DFT results

- (101) surface of α-cristobalite SiO2 with a single-silanol density of 4.9 nm⁻², adsorbed product of the step O-Hf(C5H5)(NMe2)2* + H2O2 → O-Hf(C5H5)(NMe2)(OOH)* + HNMe2 (earlier: HfCp(NMe2)3 binds at O-H and loses NMe2 as HNMe2), coverage 0.61 per nm²: r2SCAN on r2SCAN+rVV10 geometries (remark: the product may have lower forms) shift of the vacuum level by the adsorbate (relative to the adsorbate-free surface) -0.24 eV
- bare a-Al2O3 surface, reacted AlMe2Cl (split into C2H6Al (on Al and O) and Cl (on Al)), coverage 0.90 per nm²: r2SCAN on r2SCAN+rVV10 geometries (remark: one small patch, and a learned potential made the glass; other products may be lower) shift of the vacuum level by the adsorbate (relative to the adsorbate-free surface) -0.54 eV
- bare InP(110) surface, intact adsorbed EtSH, coverage 0.68 per nm²: r2SCAN on r2SCAN+rVV10 geometries shift of the vacuum level by the adsorbate (relative to the adsorbate-free surface) -0.47 eV
- bare Si(100) in the p(2×2) buckled-dimer reconstruction, reacted SiH(NMe2)3 (split into C4H13N2Si (on Si) and C2H6N (on Si)), coverage 0.85 per nm²: r2SCAN on r2SCAN+rVV10 geometries (remark: other products may be lower) shift of the vacuum level by the adsorbate (relative to the adsorbate-free surface) -1.47 eV